Crystal & Case & Theory & Remark & Distance from the attacked Ge to the leaving Se [Å] & Distance from the attacked Ge to the molecule's F [Å] & Distance from the molecule's F to the transferred H [Å] & Distance from the leaving Se to the transferred H [Å] \\
\hline
amorphous GeSe2 & reaction Ge-Se + HF → Ge-F + H-Se of one molecule with one Ge-Se bond, at one 2.41 Å bond picked as typical, with the attacked Ge bonded to 4 Se, and the leaving Se to 2 Ge at an angle of 103° to the bond, with the molecule beside it, before it reacts & r2SCAN+rVV10 & a learned potential made the glass & 2.41 & 3.24 & 0.97 & 4.16 \\